LAK on r²SCAN geometries gives a Ga atom (bonded to 4 O; 3.60 Å from the defect) at an O vacancy holding one H (charge -1; as H on metal; the missing O was bonded to 1 In and 2 Ga; nearest metals Ga at 1.6 Å, In at 1.6 Å, Ga at 2.2 Å, In at 3.1 Å and Ga at 3.6 Å) in a-InGaZnO4 model prepared by cooling at 3 K/ps (remark: such values missed their lab check; a learned potential made the glass; metals trap two of the electrons, and in HSE06 such forms are almost never as stable as charge +1) a C_Q(⁷¹Ga) of 10.7 MHz.